DFT results

crystal	system	method	remark	result
step in which adsorbed CHCCHCHCC and adsorbed O react to give adsorbed CCCHCHCC and adsorbed OH on Mo(111)	-	harmonic transition-state theory on optB88-vdW//rev-vdW-DF2	the same calculation in rev-vdW-DF2 missed its lab check on barriers	common logarithm of the rate constant of the forward reaction in s⁻¹ per site, at 200 °C and unit coverages -0.2; common logarithm of the rate constant of the forward reaction in s⁻¹ per site, at 300 °C and unit coverages 2.1; common logarithm of the rate constant of the forward reaction in s⁻¹ per site, at 400 °C and unit coverages 3.8; log10(k_rev/s⁻¹) at 300 °C, per site at unit coverages 5.1
the reaction Ti(CH3C(CH2)CH3)(N(CH3)2)2Cl* → Ti(N(CH3)2)2Cl* + CH3C(CH2)CH3* on Al-terminated Al3Ti(110)	-	rev-vdW-DF2	this method puts whole depositions too far uphill	ΔE_rxn (species adsorbed separately) -0.38 eV
the gas-phase ion-pair formation e⁻ + NHSiMe3 → (CH3)2SiNH⁺ + CH3⁻ + e⁻	parent molecule: trimethylsilylaminyl radical	PBE0-D3(BJ)//ωB97X-D3(BJ)	not checked against measurements	0 K thermochemical threshold energy 10.08 eV
clean Rh(111)	Cl atom (bonded to Ta) of intact adsorbed TaCl5, adsorbed at a surface density of 1.01 × 10¹⁴ per cm²	PBEsol ΔSCF on r2SCAN+rVV10 geometries	not checked against measurements; a charge-transfer final state, so the main line may lie higher	core-level shift (CLS) of Cl 2p3/2, after addition of the surface's pre-adsorption work function, with respect to Cl bonded to Ta and 2.27 Å from its heavy neighbour in the free TaCl₅ molecule -3.12 eV
Si(100)-(2×1) with H-Si-Si-H surface dimers (one H per dimer atom)	aniline adsorbed, in-plane cell area 1.18 nm², pressure of the gas 10 Pa	transition-state theory on r2SCAN+rVV10	not checked against measurements	log10(equilibrium coverage) of the molecularly adsorbed species at 250 °C, as a fraction of sites and with reactions neglected -9.2
germanium (Ge)	substitutional strontium (Sr_Ge)	r2SCAN with HSE06 band edges	a further charge may be stable; this method missed its lab check	upper limit of the stable charge-state range 0.00 e; lower limit of the stable charge states -2 e
MoBr adsorbate on Mo₃Si(110), Si-terminated	-	optB88-vdW//rev-vdW-DF2	the same calculation in rev-vdW-DF2 missed its lab check	formation energy, ΔE_form, using solid Mo, HBr gas and H₂ gas as references -0.99 eV
amorphous indium gallium oxide with an atomic In:Ga ratio of 1:5	O atom (neighbours Ga at 1.93 Å (which has 6 O), Ga at 1.99 Å (5 O), Ga at 2.16 Å (5 O), Ga at 2.20 Å (3 O); 2.96 Å from the defect) at an O vacancy holding one H (charge -1; as H on metal; the missing O was bonded to 1 In and 3 Ga; nearest metals Ga at 1.5 Å, Ga at 2.1 Å, Ga at 2.1 Å, In at 2.3 Å and In at 3.5 Å)	HSE06 on r2SCAN geometries	such values missed their lab check; a learned potential made the glass; metals trap two of the electrons, and in HSE06 such forms are almost never as stable as charge +1	¹⁷O NMR quadrupolar coupling parameter C_Q -3.38 MHz; quadrupole asymmetry parameter η 0.20
Ca-alloyed SrTiO₃ perovskite with 4 Ca on the Sr sublattice per 8 formula units	(110) layer, ε_biaxial = 0%, one quasi-random configuration, SG Pm, pseudocubic setting with a ≤ b	r2SCAN+rVV10	not checked against measurements; for one orientation of the dopants	lattice parameter along the a axis 3.840 Å; lattice parameter b 3.899 Å; c lattice parameter 3.868 Å; formula unit volume Vfu 57.91 Å3
Y-doped, O-deficient tetragonal ZrO₂ (P42/nmc) with Y on 6.25% of cation sites and compensating vacancies on 1.56% of O sites	εxx = εyy = -1% referred to the polar phase's (111) plane, this phase's own lowest-energy orientation, one SQS realization, Zr₃₀Y₂O₆₃	r2SCAN+rVV10	-	volume per cation site 33.54 Å3; half the trace of the in-plane stress tensor (tensile positive) -1.6 GPa
non-crystalline Si₃N₄ with 4.3 surface NH₂ and 4.3 surface NH per square nanometer	reaction N-H* + HfCl4 → N-HfCl3* + HCl at a full inhibitor layer of 1,2,4-triazole (bound by triazole + NH2* → C2H2N3* + NH3; 3.4 per nm²), simulation cell cross-section 1.16 nm²	r2SCAN+rVV10	one patch of a glass that a learned potential made; the slab has a lower form	TS bond length of the reacting Hf–N pair 2.11 Å; TS bond length of the reacting N–H pair 1.74 Å; TS bond length of the reacting Hf–Cl pair 3.26 Å; TS bond length of the reacting H–Cl pair 1.35 Å
intermediate in the aqueous cleavage of the Si-O bond of Si(CH3)(OH)2-OSi(OH)3 (a cluster model of a low-k organosilicate) by F⁻	3 further explicit waters, etchant at 1 mol/L, associative path; at this point: adduct	ωB97M-V/SMD//B3LYP-D4	-	Si-O Wiberg bond order (bond to the leaving group) 0.51; IAO partial charge of the central Si 1.82 e; IAO partial charge of the leaving oxygen atom -1.03 e; Wiberg index of the Si–F bond just formed 0.45